Experimentally, Fe (fcc, Fm-3m) has an ordered moment of 0.7 μB (for Fe, metastable fcc phase). r²SCAN gives A15 iron (Pm-3n) a density of states within about 0.2 eV of the Fermi energy of 0.760 states/eV per atom, a spin polarization near the Fermi level of -69.71 % and a largest atomic spin magnetic moment of 2.768 Bohr magnetons.
AM05+U gives cubic CaVO3 a density of states within about 0.2 eV of the Fermi energy of 0.276 states/eV per atom, a spin polarization near the Fermi level of 100 % and a largest atomic spin magnetic moment of 1.098 Bohr magnetons.